crystal  symmetry  method  remark  highest phonon wavenumber at q = 0 (without LO–TO splitting) [cm^-1]
tetragonal ZrRh2Cu  P4/mmm  DFT-PBEsol  without LO-TO splitting  225
Cs2Sn2O3  R-3m  DFT-r2SCAN  without LO-TO splitting  665